* LiHSe in Cc, neutral Li vacancy, 72-atom cell, from the pure elements: WC (remark: doubtful: it includes the strain energy of another functional's geometry) defect formation energy 3.40 eV
* La3VAlS7 in P63, neutral Al-on-La antisite, 24-atom cell, from the pure elements: HSE06 hybrid DFT (remark: not the ground state; doubtful: it includes the strain energy of another functional's geometry) defect formation energy 4.74 eV
* MoNb5Sn2 in P-4m2, neutral niobium vacancy (V_Nb) (site 1 of 2), 32-atom host supercell, chemical potentials taken from the elemental phases: MACE-MPA-0 (machine-learned potential) defect formation energy 2.43 eV
* La3N3O4Si2 in I-4m2, neutral interstitial nitrogen (N_i), 60-atom host supercell, chemical potentials taken from the elemental phases: DFT (PBEsol) defect formation energy 2.55 eV
* Cu3F4H2O2 in P21/c, neutral copper vacancy (V_Cu) (site 2 of 2), 44-atom host supercell, chemical potentials taken from the elemental phases: HSE06 hybrid DFT (remark: not the ground state; doubtful: it includes the strain energy of another functional's geometry) defect formation energy 5.23 eV
* Sc3Hf5N8 in R-3m, neutral Sc vacancy, 32-atom cell, from the pure elements: MACE-MPA-0 (machine-learned potential) defect formation energy 3.23 eV
* CsRhSe2 in P-3m1, neutral cesium vacancy (V_Cs), 36-atom host supercell, chemical potentials taken from the elemental phases: r2SCAN meta-GGA defect formation energy 1.44 eV
* Cl6Rb2Re in Fm-3m, neutral helium interstitial defect (He_i), 36-atom host supercell, chemical potentials taken from the elemental phases: DFT (PBEsol) (remark: not the ground state) defect formation energy 0.26 eV
* Ga2Al3P5 in I-4m2, neutral Ga-on-Al antisite (site 2 of 2), 50-atom cell, from the pure elements: MACE-MPA-0 (machine-learned potential) defect formation energy 0.42 eV
* CNNbTi in P4mm, neutral titanium vacancy (V_Ti) (next to 5 C and 1 N), 32-atom host supercell, chemical potentials taken from the elemental phases: PET-OMat-S (machine-learned potential) defect formation energy 4.59 eV
* MgTi2Pt2CuZn2 in P-4m2, neutral Pt vacancy (8-fold site), 32-atom cell, from the pure elements: PET-OMat-S (machine-learned potential) defect formation energy 2.99 eV
* Al3LaO12Sr3Ta in Amm2, neutral strontium vacancy (V_Sr) (site 1 of 2), 40-atom host supercell, chemical potentials taken from the elemental phases: WC (remark: doubtful: it includes the strain energy of another functional's geometry) defect formation energy 9.21 eV
* Nb2Ti3C5 in R-3m, neutral N interstitial, 40-atom cell, from the pure elements: SG4 (remark: doubtful: it includes the strain energy of another functional's geometry) defect formation energy 3.00 eV
* Sn4S6SeTe in P3m1, neutral Se-on-Sn antisite (site 4 of 4), 36-atom cell, from the pure elements: PET-OMAD-S (machine-learned potential) (remark: doubtful: it includes the strain energy of another functional's geometry) defect formation energy 2.07 eV
* B2Rh5Sc2V in P4/mbm, neutral scandium antisite on the rhodium site (Sc_Rh) (14-fold site), 40-atom host supercell, chemical potentials taken from the elemental phases: r2SCAN meta-GGA defect formation energy 1.66 eV
* In2NP in Cm, neutral indium vacancy (V_In) (site 1 of 6), 36-atom host supercell, chemical potentials taken from the elemental phases: PET-OMat-S (machine-learned potential) defect formation energy 3.20 eV
* Pb2SeTe in I41/amd, neutral Pb vacancy, 32-atom cell, from the pure elements: DFT (PBEsol) (remark: doubtful) defect formation energy 1.97 eV
* BiO3Sc in R-3, neutral bismuth antisite on the scandium site (Bi_Sc), 30-atom host supercell, chemical potentials taken from the elemental phases: PET-OMat-S+D3(BJ) (machine-learned potential) defect formation energy 6.24 eV
* Ti6In2N in P-3m1, neutral In vacancy, 27-atom cell, from the pure elements: r²SCAN+D3(BJ)-ATM defect formation energy 4.32 eV
* NbRu2Ta3W2 in Pmm2, neutral tantalum antisite on the ruthenium site (Ta_Ru), 32-atom host supercell, chemical potentials taken from the elemental phases: HSE06 hybrid DFT (remark: doubtful: it includes the strain energy of another functional's geometry) defect formation energy 1.23 eV
* BCo2LaP in I4mm, neutral boron antisite on the phosphorus site (B_P), 25-atom host supercell, chemical potentials taken from the elemental phases: r²SCAN-L (remark: doubtful: it includes the strain energy of another functional's geometry) defect formation energy 1.47 eV
* Co12NbTaW2 in P3m1, neutral tungsten vacancy (V_W) (site 1 of 2), 48-atom host supercell, chemical potentials taken from the elemental phases: PET-OMat-S (machine-learned potential) defect formation energy 3.73 eV
* BiI2O2Y in P4mm, neutral iodine vacancy (V_I) (next to 1 Bi, 8 I, 4 O and 4 Y), 24-atom host supercell, chemical potentials taken from the elemental phases: r²SCAN+D3(BJ) defect formation energy 3.98 eV
* AgAlGeS4 in I-4, neutral aluminum vacancy (V_Al), 35-atom host supercell, chemical potentials taken from the elemental phases: r²SCAN+D3(BJ)+SOC (remark: doubtful: it includes the strain energy of another functional's geometry) defect formation energy 6.55 eV